KLi₅F₆ (space group C2/m) by HSE06 hybrid DFT (remark: doubtful: the cell and its end members may not have kept one structure) -> energy of mixing from KF and LiF in the Fm-3m structure 116.2 meV/atom